Relaxed structures from a DFT study of Fe on C's site in C (Fd-3m)

They can include metastable forms and reference structures, such as a clean host or a free molecule. Learned potentials proposed many of the starting structures, and made any amorphous part.

A periodic cell (C255Fe, charge +1, net moment 1 μB), relaxed in HSE06:
256
Lattice="-7.0907 7.0907 7.0907 7.0907 -7.0907 7.0907 7.0907 7.0907 -7.0907" pbc="T T T"
C 6.202 6.203 -6.199
C 7.088 5.319 -5.316
C 5.317 7.09 -5.314
C 6.203 4.431 -4.431
C 4.431 6.204 -4.429
C 3.546 3.545 -3.544
C 7.088 3.545 -3.545
C 5.317 5.317 -3.545
C 3.546 7.093 -3.545
C 2.662 2.66 -2.657
C 9.739 2.657 -2.658
C 4.432 4.431 -2.659
C 7.974 4.432 -2.66
C 2.663 6.209 -2.658
C 6.204 6.204 -2.66
C 4.432 7.978 -2.66
C 3.547 1.773 -1.772
C 7.088 1.772 -1.772
C 1.781 3.549 -1.767
C 5.318 3.542 -1.775
C 8.859 3.546 -1.771
C 3.547 5.319 -1.774
C 7.09 5.316 -1.776
C 1.773 7.093 -1.774
C 5.318 7.09 -1.776
C 3.544 8.864 -1.776
C 10.607 1.769 -1.74
C 2.661 0.888 -0.884
C 6.202 0.887 -0.886
C 9.725 0.881 -0.859
C 0.909 2.665 -0.859
C 4.432 2.659 -0.886
C 7.973 2.657 -0.884
C 2.664 4.435 -0.883
C 6.204 4.425 -0.893
C 0.889 6.21 -0.883
C 4.432 6.203 -0.891
C 2.656 7.979 -0.891
C 0.001 -0.001 0.007
C 3.545 0.003 -0.001
C 7.087 0.001 0.002
C 10.63 -0.005 0.013
C 1.783 1.773 0.013
C 5.317 1.773 0
C 8.851 1.772 0.013
C 3.547 3.545 0.002
C 7.089 3.543 -0.001
C 0.005 3.551 0.013
C 1.774 5.32 0.003
C 5.318 5.307 -0.012
C -0.001 7.094 0.002
C 3.543 7.09 -0.006
C 1.761 8.864 -0.012
C 2.655 -0.881 0.884
C 6.202 -0.883 0.885
C 9.745 -0.89 0.894
C 0.888 0.888 0.892
C 4.431 0.888 0.887
C 7.97 0.886 0.894
C 11.52 0.885 0.894
C -0.885 2.661 0.894
C 2.665 2.66 0.894
C 6.203 2.658 0.887
C 9.747 2.658 0.892
C 0.889 4.436 0.894
C 4.433 4.429 0.885
C 7.979 4.426 0.884
C -0.887 6.211 0.894
C 2.66 6.206 0.887
C 6.209 6.181 0.86
C 0.883 7.979 0.885
C 4.431 7.977 0.871
C 2.634 9.755 0.86
C 0.88 11.526 0.884
C 5.321 7.063 1.741
C 3.517 8.867 1.741
C 3.541 -1.763 1.768
C 7.09 -1.769 1.772
C 10.635 -1.775 1.777
C 1.771 0.002 1.774
C 5.317 0.002 1.773
C 8.86 0 1.777
C 0 1.773 1.777
C 3.548 1.773 1.776
C 7.087 1.772 1.776
C 10.634 1.772 1.777
C -1.773 3.546 1.777
C 1.774 3.545 1.777
C 5.318 3.544 1.773
C 8.863 3.543 1.774
C -0.001 5.32 1.777
C 3.544 5.315 1.772
C 7.094 5.309 1.768
C -1.773 7.094 1.776
C 1.769 7.091 1.772
C -0.003 8.864 1.773
C -1.774 10.633 1.776
C 1.763 10.64 1.768
C 9.751 -2.659 2.661
C 2.638 -2.639 2.653
C 6.201 -2.649 2.659
C 0.881 -0.882 2.659
C 4.43 -0.882 2.658
C 7.977 -0.884 2.661
C -0.888 0.887 2.661
C 2.659 0.888 2.66
C 6.202 0.887 2.661
C 9.748 0.886 2.661
C -2.659 2.659 2.661
C 0.886 2.659 2.661
C 4.432 2.658 2.661
C 7.976 2.658 2.66
C -0.887 4.432 2.661
C 2.658 4.429 2.661
C 6.205 4.428 2.658
C -2.659 6.205 2.66
C 0.883 6.204 2.661
C 4.433 6.195 2.659
C -0.888 7.979 2.661
C 2.649 7.98 2.659
C -2.659 9.749 2.661
C 0.881 9.751 2.658
C 3.523 -3.523 3.545
C 7.112 -3.523 3.547
C 1.763 -1.764 3.545
C 5.317 -1.767 3.546
C 8.871 -1.764 3.546
C -0.002 0.002 3.545
C 3.545 0.002 3.545
C 7.09 0.002 3.546
C -1.773 1.773 3.546
C 1.773 1.773 3.546
C 5.317 1.773 3.546
C 8.862 1.773 3.546
C -3.544 3.544 3.545
C -0.002 3.544 3.546
C 3.545 3.544 3.546
C 7.09 3.544 3.545
C -1.773 5.319 3.546
C 1.763 5.309 3.546
C 5.317 5.313 3.546
C -3.544 7.091 3.545
C -0.002 7.091 3.546
C 3.523 7.069 3.547
C -1.773 8.864 3.546
C 1.767 8.864 3.546
C 4.433 -2.649 4.433
C 7.997 -2.639 4.438
C 2.658 -0.884 4.43
C 6.205 -0.882 4.434
C 0.886 0.886 4.43
C 4.432 0.887 4.431
C 7.976 0.888 4.432
C -0.888 2.659 4.431
C 2.659 2.658 4.432
C 6.202 2.658 4.431
C 9.748 2.659 4.43
C -2.66 4.432 4.43
C 0.881 4.427 4.432
C 4.43 4.428 4.434
C 7.977 4.429 4.43
C -4.43 6.204 4.43
C -0.888 6.205 4.432
C 2.638 6.184 4.438
C 6.201 6.195 4.433
C -2.659 7.979 4.431
C 0.881 7.976 4.434
C -0.888 9.749 4.431
C 6.321 -4.314 4.559
C 4.314 7.86 4.559
C 3.544 -1.769 5.32
C 7.094 -1.763 5.324
C 1.774 0 5.315
C 5.318 0.002 5.319
C 0 1.772 5.315
C 3.548 1.772 5.316
C 7.087 1.773 5.316
C -1.774 3.546 5.315
C 1.771 3.543 5.317
C 5.317 3.544 5.319
C 8.86 3.545 5.315
C -3.546 5.32 5.315
C -0.003 5.317 5.317
C 3.541 5.309 5.324
C 7.09 5.315 5.32
C -5.316 7.091 5.32
C -1.774 7.094 5.316
C 1.763 7.087 5.324
C 7.118 -5.314 5.351
C 5.321 -3.517 5.351
C 5.314 7.063 5.351
C 6.204 -6.205 6.22
C 4.431 -4.431 6.22
C 2.66 -2.66 6.204
C 6.209 -2.635 6.231
C 0.889 -0.89 6.198
C 4.433 -0.883 6.207
C -0.885 0.885 6.198
C 2.665 0.886 6.198
C 6.203 0.888 6.205
C -2.662 2.661 6.198
C 0.888 2.658 6.2
C 4.431 2.658 6.205
C 7.97 2.66 6.198
C -4.436 4.436 6.198
C -0.889 4.434 6.2
C 2.655 4.426 6.208
C 6.202 4.429 6.207
C -2.66 6.211 6.198
C 0.88 6.201 6.208
C 4.426 6.181 6.231
C 5.317 -5.318 7.101
C 3.543 -3.544 7.097
C 1.774 -1.774 7.089
C 5.318 -1.761 7.104
C 0.005 -0.005 7.078
C 3.547 0.001 7.09
C -1.773 1.773 7.081
C 1.783 1.772 7.079
C 5.317 1.773 7.091
C 0.001 3.547 7.085
C 3.545 3.543 7.093
C 7.087 3.545 7.09
C -3.551 3.551 7.078
C -5.321 5.32 7.089
C -1.774 5.33 7.079
C 1.77 5.316 7.093
C 5.317 5.307 7.104
C 4.432 -2.657 7.982
C 2.664 -0.889 7.974
C 0.909 0.881 7.951
C 4.432 0.887 7.978
C -0.887 2.659 7.962
C 2.661 2.657 7.976
C 6.202 2.659 7.978
C 0.884 4.431 7.978
C 4.43 4.425 7.984
C -2.665 4.456 7.951
C 0.027 1.769 8.831
C -1.777 3.574 8.831
C 3.547 -1.773 8.865
C 1.781 -0.004 8.858
C 3.547 1.772 8.863
C 1.775 3.546 8.863
C -0.77 0.769 9.623
C -2.777 2.776 9.623
C 2.663 -2.664 9.75
C 0.906 -0.906 9.744
C 2.662 0.885 9.748
C 0.895 2.657 9.749
C 1.781 -1.781 10.636
C 0.021 -0.022 10.635
Fe -1.773 1.773 10.637
C 1.777 1.773 10.637
C 0.895 0.889 11.524
C 0.884 -0.885 13.295

A periodic cell (C255Fe), relaxed in HSE06:
256
Lattice="-7.0907 7.0907 7.0907 7.0907 -7.0907 7.0907 7.0907 7.0907 -7.0907" pbc="T T T"
C 6.202 6.203 -6.201
C 7.087 5.32 -5.317
C 5.317 7.09 -5.316
C 6.203 4.431 -4.431
C 4.431 6.205 -4.43
C 3.546 3.545 -3.544
C 7.088 3.545 -3.546
C 5.317 5.318 -3.545
C 3.548 7.094 -3.544
C 2.662 2.66 -2.657
C 9.741 2.658 -2.659
C 4.432 4.431 -2.659
C 7.973 4.433 -2.66
C 2.665 6.211 -2.659
C 6.203 6.205 -2.66
C 4.432 7.978 -2.659
C 2.659 9.749 -2.66
C 3.546 1.773 -1.772
C 7.088 1.772 -1.772
C 5.318 3.542 -1.775
C 8.86 3.545 -1.773
C 1.782 3.55 -1.767
C 3.548 5.32 -1.773
C 7.09 5.316 -1.775
C 1.774 7.094 -1.773
C 5.318 7.091 -1.774
C 3.545 8.864 -1.774
C 10.607 1.764 -1.744
C 2.661 0.888 -0.884
C 6.203 0.887 -0.886
C 9.726 0.884 -0.863
C 0.909 2.661 -0.863
C 4.432 2.659 -0.886
C 7.973 2.657 -0.884
C 2.664 4.434 -0.883
C 6.204 4.425 -0.892
C 0.889 6.21 -0.883
C 4.433 6.203 -0.889
C 2.657 7.979 -0.889
C -0.001 0 0.003
C 3.545 0.003 -0.001
C 7.087 0 0.002
C 10.631 -0.005 0.01
C 1.784 1.775 0.012
C 5.317 1.773 0
C 8.851 1.771 0.012
C 3.548 3.545 0.002
C 7.09 3.542 -0.001
C 0.004 3.55 0.01
C 1.774 5.32 0.003
C 5.319 5.306 -0.011
C -0.001 7.094 0.002
C 3.545 7.091 -0.002
C 1.76 8.865 -0.011
C 2.656 -0.881 0.884
C 6.202 -0.883 0.885
C 9.746 -0.889 0.892
C 0.887 0.888 0.89
C 4.431 0.887 0.887
C 7.97 0.886 0.893
C 11.52 0.885 0.89
C -0.886 2.66 0.89
C 2.665 2.659 0.893
C 6.203 2.658 0.887
C 9.748 2.657 0.89
C 0.889 4.434 0.892
C 4.433 4.429 0.885
C 7.979 4.426 0.884
C -0.887 6.211 0.893
C 2.66 6.206 0.888
C 6.206 6.181 0.864
C 0.883 7.979 0.885
C 4.432 7.978 0.879
C -0.888 9.749 0.887
C 2.635 9.752 0.864
C 0.88 11.525 0.884
C 5.326 7.063 1.745
C 3.517 8.872 1.745
C 3.54 -1.763 1.768
C 7.09 -1.77 1.773
C 10.636 -1.775 1.776
C 1.77 0.003 1.774
C 5.317 0.002 1.773
C 8.861 0 1.776
C 0 1.773 1.775
C 3.548 1.773 1.776
C 7.087 1.772 1.776
C 10.635 1.772 1.775
C -1.773 3.545 1.775
C 1.774 3.545 1.776
C 5.318 3.544 1.773
C 8.865 3.542 1.774
C -0.001 5.32 1.776
C 3.545 5.315 1.773
C 7.095 5.308 1.768
C -1.773 7.094 1.776
C 1.769 7.091 1.773
C -0.002 8.864 1.773
C -1.774 10.633 1.776
C 1.762 10.641 1.768
C 6.203 -2.651 2.66
C 9.752 -2.658 2.661
C 2.635 -2.636 2.657
C 0.879 -0.88 2.659
C 4.43 -0.883 2.658
C 7.978 -0.883 2.661
C -0.888 0.888 2.66
C 2.659 0.887 2.66
C 6.203 0.887 2.661
C 9.749 0.887 2.661
C -2.658 2.658 2.66
C 0.885 2.659 2.661
C 4.432 2.658 2.661
C 7.976 2.658 2.66
C -0.887 4.431 2.661
C 2.657 4.429 2.661
C 6.205 4.428 2.658
C -2.659 6.205 2.66
C 0.883 6.203 2.661
C 4.432 6.197 2.66
C -0.888 7.978 2.661
C 2.651 7.978 2.66
C -2.659 9.748 2.661
C 0.882 9.751 2.658
C 3.517 -3.518 3.537
C 1.76 -1.761 3.544
C 5.317 -1.769 3.546
C 8.874 -1.761 3.548
C -0.004 0.003 3.545
C 3.545 0.002 3.545
C 7.09 0.002 3.546
C -1.773 1.773 3.546
C 1.772 1.773 3.546
C 5.317 1.773 3.546
C 8.863 1.773 3.546
C -3.543 3.542 3.545
C -0.004 3.542 3.546
C 3.545 3.544 3.546
C 7.09 3.544 3.545
C -1.773 5.318 3.546
C 1.76 5.306 3.548
C 5.317 5.314 3.546
C -3.544 7.091 3.545
C -0.002 7.09 3.546
C -1.773 8.863 3.546
C 1.768 8.863 3.546
C 7.118 -3.517 3.554
C 3.517 7.063 3.554
C 4.432 -2.651 4.432
C 8 -2.636 4.434
C 2.657 -0.883 4.43
C 6.205 -0.883 4.433
C 0.885 0.887 4.431
C 4.432 0.887 4.431
C 7.976 0.887 4.432
C -0.888 2.658 4.431
C 2.659 2.658 4.432
C 6.203 2.658 4.431
C -2.659 4.431 4.431
C 0.879 4.425 4.432
C 4.43 4.428 4.433
C 7.978 4.429 4.43
C -4.429 6.203 4.43
C -0.888 6.205 4.432
C 2.635 6.181 4.434
C 6.203 6.197 4.431
C -2.659 7.978 4.431
C 0.882 7.976 4.433
C -0.888 9.748 4.431
C 6.314 -4.321 4.543
C 4.321 7.867 4.543
C 7.118 -5.309 5.346
C 5.326 -3.518 5.346
C 3.545 -1.77 5.318
C 7.095 -1.763 5.323
C 1.774 0 5.316
C 5.318 0.002 5.319
C 0 1.772 5.317
C 3.548 1.772 5.315
C 7.087 1.773 5.315
C -1.774 3.545 5.317
C 1.77 3.542 5.318
C 5.317 3.544 5.319
C 8.861 3.545 5.315
C -3.546 5.32 5.316
C -0.004 5.316 5.318
C 3.54 5.308 5.323
C 7.09 5.315 5.318
C -5.316 7.091 5.318
C -1.774 7.094 5.315
C 1.762 7.086 5.323
C 5.309 7.063 5.346
C 6.203 -6.204 6.213
C 4.432 -4.432 6.213
C 2.66 -2.66 6.203
C 6.206 -2.636 6.228
C 0.888 -0.889 6.199
C 4.433 -0.883 6.206
C -0.886 0.885 6.201
C 2.665 0.886 6.198
C 6.203 0.887 6.205
C -2.661 2.66 6.201
C 0.887 2.657 6.202
C 4.431 2.658 6.205
C 7.97 2.659 6.198
C -4.435 4.434 6.199
C -0.889 4.433 6.202
C 2.656 4.426 6.208
C 6.202 4.429 6.206
C -2.66 6.211 6.198
C 0.88 6.202 6.208
C 4.429 6.181 6.228
C 5.317 -5.318 7.095
C 3.545 -3.546 7.094
C 1.774 -1.775 7.089
C 5.319 -1.761 7.103
C 0.004 -0.005 7.081
C 3.548 0 7.089
C -1.773 1.773 7.087
C 1.784 1.771 7.079
C 5.317 1.773 7.091
C -0.001 3.545 7.088
C 3.545 3.542 7.093
C 7.087 3.545 7.089
C -3.551 3.55 7.081
C -5.321 5.32 7.089
C -1.775 5.33 7.079
C 1.77 5.316 7.093
C 5.316 5.306 7.103
C 4.433 -2.658 7.98
C 2.664 -0.889 7.975
C 0.909 0.884 7.954
C 4.432 0.887 7.978
C -0.888 2.658 7.97
C 2.661 2.657 7.976
C 0.884 4.43 7.979
C 4.431 4.425 7.984
C -2.662 4.455 7.954
C 0.027 1.764 8.836
C -1.782 3.573 8.836
C 3.548 -1.775 8.864
C 1.782 -0.005 8.859
C 3.546 1.772 8.864
C 1.775 3.545 8.864
C -0.776 0.776 9.64
C -2.77 2.769 9.64
C 0.909 -0.91 9.748
C 2.662 0.885 9.749
C 2.665 -2.666 9.75
C 0.893 2.658 9.751
C 1.784 -1.784 10.635
C 0.027 -0.028 10.628
Fe -1.773 1.772 10.636
C 1.776 1.773 10.636
C 0.894 0.887 11.522
C 0.884 -0.885 13.294

A periodic cell (C255Fe, charge -1, net moment 1 μB), relaxed in HSE06:
256
Lattice="-7.0907 7.0907 7.0907 7.0907 -7.0907 7.0907 7.0907 7.0907 -7.0907" pbc="T T T"
C 6.202 6.204 -6.202
C 7.087 5.321 -5.318
C 5.316 7.091 -5.317
C 6.202 4.432 -4.432
C 4.431 6.204 -4.431
C 3.545 3.545 -3.545
C 7.088 3.545 -3.547
C 5.317 5.318 -3.546
C 3.547 7.093 -3.544
C 2.659 2.659 -2.659
C 9.741 2.662 -2.656
C 4.431 4.43 -2.661
C 7.972 4.434 -2.661
C 2.664 6.21 -2.659
C 6.203 6.204 -2.661
C 4.432 7.978 -2.659
C 2.66 9.748 -2.659
C 3.545 1.773 -1.773
C 7.088 1.771 -1.772
C 1.778 3.549 -1.769
C 5.318 3.539 -1.779
C 8.858 3.545 -1.772
C 3.547 5.319 -1.774
C 7.09 5.315 -1.778
C 1.774 7.093 -1.772
C 5.318 7.09 -1.775
C 3.545 8.863 -1.773
C 10.601 1.765 -1.738
C 2.66 0.887 -0.886
C 6.202 0.886 -0.886
C 9.721 0.889 -0.858
C 0.904 2.659 -0.866
C 4.431 2.657 -0.888
C 7.972 2.657 -0.884
C 2.662 4.434 -0.884
C 6.203 4.42 -0.898
C 0.888 6.209 -0.883
C 4.433 6.201 -0.89
C 2.658 7.978 -0.888
C 3.544 0.003 -0.002
C 7.086 0 0.003
C 10.629 -0.003 0.01
C 1.782 1.775 0.01
C 5.317 1.772 0
C 8.847 1.77 0.016
C 3.547 3.544 0.001
C 7.089 3.54 -0.003
C 0.003 3.551 0.009
C 1.775 5.321 0.003
C 5.321 5.297 -0.021
C 0 7.094 0.003
C 3.547 7.092 0
C 1.762 8.866 -0.009
C 6.205 6.167 0.849
C 2.656 -0.881 0.884
C 6.202 -0.885 0.886
C 9.746 -0.889 0.892
C 0.886 0.888 0.888
C 4.431 0.887 0.887
C 7.968 0.886 0.895
C 11.52 0.886 0.89
C -0.886 2.661 0.89
C 2.664 2.659 0.892
C 6.203 2.657 0.887
C 9.747 2.657 0.891
C 0.888 4.435 0.892
C 4.433 4.428 0.883
C 7.98 4.423 0.883
C -0.887 6.213 0.895
C 2.661 6.207 0.889
C 0.884 7.979 0.886
C 4.436 7.976 0.884
C -0.887 9.75 0.887
C 2.639 9.75 0.868
C 0.881 11.525 0.884
C 5.342 7.05 1.731
C 3.539 -1.764 1.77
C 7.088 -1.772 1.775
C 10.635 -1.775 1.776
C 1.769 0.004 1.773
C 5.316 0.001 1.773
C 8.86 0 1.777
C -0.001 1.774 1.774
C 3.547 1.773 1.775
C 7.086 1.771 1.777
C 10.635 1.771 1.775
C -1.772 3.545 1.775
C 1.774 3.546 1.776
C 5.318 3.544 1.772
C 8.866 3.54 1.774
C 0 5.321 1.777
C 3.547 5.318 1.774
C 7.098 5.303 1.765
C -1.772 7.095 1.777
C 1.771 7.093 1.775
C -0.001 8.865 1.773
C 3.522 8.878 1.756
C -1.774 10.633 1.775
C 1.763 10.642 1.77
C 6.201 -2.655 2.662
C 9.751 -2.659 2.66
C 2.632 -2.633 2.662
C 0.877 -0.878 2.659
C 4.429 -0.884 2.659
C 7.977 -0.885 2.661
C -0.888 0.888 2.66
C 2.659 0.888 2.659
C 6.202 0.887 2.661
C 9.749 0.886 2.661
C -2.657 2.656 2.661
C 0.886 2.659 2.66
C 4.433 2.659 2.66
C 7.976 2.657 2.66
C -0.887 4.432 2.661
C 2.658 4.43 2.66
C 6.206 4.428 2.657
C -2.658 6.204 2.66
C 0.884 6.204 2.661
C 4.437 6.203 2.659
C -0.887 7.979 2.661
C 2.653 7.98 2.662
C -2.659 9.748 2.66
C 0.883 9.751 2.659
C 3.513 -3.514 3.538
C 1.758 -1.758 3.543
C 5.316 -1.77 3.547
C 8.872 -1.763 3.548
C -0.005 0.004 3.544
C 3.545 0.002 3.544
C 7.09 0.001 3.547
C -1.773 1.772 3.546
C 1.773 1.773 3.545
C 5.318 1.773 3.545
C 8.863 1.772 3.546
C -3.54 3.539 3.545
C -0.003 3.543 3.546
C 3.546 3.545 3.545
C 7.091 3.544 3.545
C -1.773 5.318 3.546
C 1.762 5.309 3.548
C 5.319 5.318 3.544
C -3.544 7.09 3.545
C -0.002 7.091 3.547
Fe 5.371 8.806 3.495
C -1.773 8.863 3.545
C 1.769 8.865 3.548
C 7.106 -3.523 3.56
C 3.521 7.075 3.561
C 4.428 -2.651 4.435
C 7.995 -2.64 4.432
C 2.657 -0.883 4.43
C 6.204 -0.884 4.434
C 0.886 0.887 4.43
C 4.434 0.887 4.429
C 7.976 0.887 4.432
C -0.887 2.658 4.431
C 2.66 2.659 4.43
C 6.203 2.659 4.431
C -2.658 4.43 4.432
C 0.88 4.426 4.431
C 4.431 4.431 4.432
C 7.98 4.428 4.43
C -4.428 6.201 4.43
C -0.888 6.204 4.432
C 2.639 6.186 4.432
C 6.204 6.203 4.426
C -2.659 7.978 4.431
C 0.883 7.976 4.434
C -0.888 9.747 4.429
C 6.278 -4.321 4.544
C 4.317 7.903 4.547
C 7.107 -5.303 5.342
C 3.545 -1.769 5.318
C 7.093 -1.764 5.324
C 1.776 0 5.313
C 5.319 0.002 5.318
C 0 1.772 5.316
C 3.551 1.772 5.312
C 7.088 1.774 5.316
C -1.773 3.545 5.318
C 1.771 3.543 5.317
C 5.318 3.545 5.317
C 8.862 3.544 5.316
C -3.545 5.319 5.316
C -0.003 5.316 5.319
C 3.541 5.312 5.322
C 7.089 5.318 5.316
C -1.774 7.093 5.316
C 1.763 7.088 5.325
C 5.302 7.075 5.343
C 5.325 -3.513 5.351
C 6.201 -6.201 6.21
C 4.428 -4.429 6.214
C 2.659 -2.66 6.204
C 6.201 -2.632 6.232
C 0.89 -0.89 6.196
C 4.433 -0.882 6.207
C -0.884 0.884 6.2
C 2.671 0.887 6.192
C 6.204 0.888 6.204
C -2.66 2.659 6.204
C 0.889 2.657 6.2
C 4.433 2.659 6.203
C 7.971 2.659 6.199
C -4.434 4.434 6.201
C -0.888 4.432 6.203
C 2.657 4.428 6.206
C 6.203 4.43 6.205
C -2.659 6.21 6.199
C 0.88 6.202 6.208
C 4.431 6.186 6.224
C 7.088 -7.088 7.092
C 5.315 -5.316 7.094
C 3.545 -3.545 7.096
C 1.775 -1.776 7.088
C 5.32 -1.758 7.106
C 0.008 -0.008 7.075
C 3.55 0.001 7.087
C -1.772 1.771 7.09
C 1.794 1.769 7.069
C 5.318 1.773 7.091
C -3.55 3.549 7.084
C -0.002 3.543 7.09
C 3.546 3.543 7.092
C 7.088 3.546 7.089
C -5.321 5.321 7.088
C -1.776 5.328 7.081
C 1.769 5.316 7.094
C 5.315 5.308 7.101
C 0.924 0.886 7.939
C 4.433 -2.657 7.982
C 2.667 -0.89 7.973
C 4.433 0.887 7.977
C -0.886 2.654 7.974
C 2.663 2.657 7.974
C 0.884 4.429 7.979
C 4.432 4.426 7.983
C -2.66 4.451 7.959
C 0.042 1.749 8.82
C -1.788 3.568 8.847
C 3.55 -1.776 8.864
C 1.788 -0.008 8.855
C 3.547 1.772 8.863
C 1.773 3.543 8.865
C -0.712 0.715 9.573
C 0.923 -0.923 9.749
C 2.662 0.884 9.747
C 0.888 2.654 9.749
C -2.77 2.768 9.676
C 2.67 -2.671 9.751
C 1.793 -1.793 10.632
C 0.041 -0.04 10.612
C 1.773 1.771 10.635
C 0.888 0.886 11.517
C 1.772 0.001 12.406
C 0.883 -0.884 13.293
